Simulation summary

## Si3N4 (P63/m), β-Si3N4-type structure, in biaxial tension in (10-10), equal strains in the plane, free along its normal
r2SCAN meta-GGA results
remark: not checked against measurements
ideal-strength-to-biaxial-modulus ratio: 0.087

## SiO₂ (P3₁21), alpha-quartz lattice, isotropic in-plane tensile strain on (101̄0), stress-free in the perpendicular direction
r2SCAN meta-GGA results
remark: not checked against measurements
ideal-strength-to-biaxial-modulus ratio: 0.353